First-principles data

formula; symmetry; system; theory; remark; isotropic hyperfine coupling constant of ¹⁷⁷Hf [MHz]; dipolar ¹⁷⁷Hf hyperfine coupling constant T (A∥ = a_iso + 2T) [MHz]
monoclinic HfO2; P21/c; Ti on Hf's site next to a vacancy of O, charge +1, spin 1/2, on the O site with 3 Hf at a mean 2.08 Å, about C1 symmetry, nucleus: Hf with 7 O at 2.06 to 2.27 Å, 3.32 Å from the atom with the most spin; PBEsol on HSE06 geometries; "hardly checked against measurements for such a metal; the isotropic part lacks core polarization"; 16.3; 0.46
zircon-type HfSiO4; -; boron substituting for silicon (B(Si)), charge 0, spin 1/2, about Cs symmetry, nucleus: Hf with 8 O at 2.06 to 2.30 Å, 2.3 Å from the atom with the most spin; DD-PBE0 on HSE06 geometries; the isotropic part lacks core polarization; -11.3; -0.74
HfZrO4; Pc; vacancy of Zr, polar orthorhombic phase, Hf and Zr in alternate (001) planes, charge -1, spin 1/2, about C1 symmetry, nucleus: Hf with 7 O at 2.05 to 2.32 Å, 4.18 Å from the atom with the most spin; r2SCAN on HSE06 geometries; "the state is in doubt; the isotropic part lacks core polarization"; 1.49; 0.26